orthorhombic HgBeSe2 (Pna21), point defect Se_Hg
functional: HSE06
(+2/+1) double donor level above the valence band: 0.12 eV
(+2/+1) double donor level below the conduction band: 1.79 eV
(+1/0) donor level above the valence band: 0.37 eV
donor ionization energy (+1/0): 1.54 eV
(0/-2) transition level above the valence band: 1.44 eV
(0/-2) transition level below the conduction band: 0.48 eV